Simulation summary

Compound & System & Method & Remark & Result \\
\hline
amorphous SiO2 with 4.1 OH groups/nm² & N atom (in a molecule with no bond to the surface; bonded to H and 2 C; accepting an H bond from O) of intact adsorbed HNEt2, areal coverage of 0.69 per square nanometer & HSE06 ΔSCF on r2SCAN+rVV10 geometries & its lab check passed, but had no case like this; one small patch, and a learned potential made the glass; the surface is metastable, as it has a lower form; at best metastable, as a reacted form is lower & N 1s binding energy (referenced to the vacuum level of the adsorbate-free surface, calibrated to one measured line) 405.12 eV \\
bare (0001) β-Si3N4 & N atom (in C6H18N3Ti; bonded to 2 C and Ti) of reacted Ti(NMe2)4 (split into C6H18N3Ti (on N and Si) and C2H6N (on Si)), areal coverage of 0.67 per square nanometer & r2SCAN ΔSCF on r2SCAN+rVV10 geometries & its lab check passed, but had no case like this; the surface is metastable, as it has a lower form; other products may be lower & N 1s binding energy (referenced to the vacuum level of the adsorbate-free surface, calibrated to one measured line) 403.38 eV; N 1s core-level shift with respect to the substrate line 0.75 eV; ΔBE_initial(N 1s) vs. substrate peak 1.07 eV; screening component of the substrate-referenced nitrogen 1s binding-energy shift -0.32 eV \\